Calculated properties

At the r2SCAN+rVV10 level, P:Hf0.5Zr0.5O2, monoclinic P21/c, with P on 12.5% and compensating vacancies on 3.12% of the cation sites (σ = 0, single SQS configuration, Zr14Hf13P4O64) shows a mean Bader charge of P of 3.80 e, a mean Bader charge of Hf of 2.72 e, a mean Bader charge of Zr of 2.68 e and a mean Bader charge of O of -1.38 e.